Computed values

Compound; System; Method; Remark; Si–O bond length of the newly formed bond in the product [Å]; N–Si bond length of the newly formed bond in the product [Å]
dried a-SiO2 substrate with strained Si exposed at the surface and free OH at 1.4 groups/nm²; "reaction SiMe3(NMe2) → SiMe3* + NMe2* (opening one of the surface's Si-O bonds; SiMe3(NMe2) = (dimethylamino)trimethylsilane), A = 1.45 nm² per cell"; r2SCAN+rVV10; "one patch of a glass that a learned potential made; the slab has a lower form"; 1.65; 1.69